Formula & Case & Theory & Remark & σ_Bader(F) [e/nm²] \\
\hline
the C49 ZrSi2(001) / 7.3 F atoms per nm² / C49 ZrSi2(001) junction & listed from the bottom up, close-packed rows parallel & r2SCAN meta-GGA & an idealized interface; a lower structure may exist & -5.9 \\
F at 3.5 atoms per nm² sandwiched by MnP-type NiSi(010) on either side & bottom-up layer sequence, 0° between close-packed rows & r2SCAN meta-GGA & an idealized interface & -3.3 \\
Cu/F/Cu sandwich with fcc (111) leads and an F coverage of 7.5 atoms/nm² & bottom layer first, close-packed rows kept parallel, leads in twinned orientation & r2SCAN meta-GGA & an idealized interface & -5.4 \\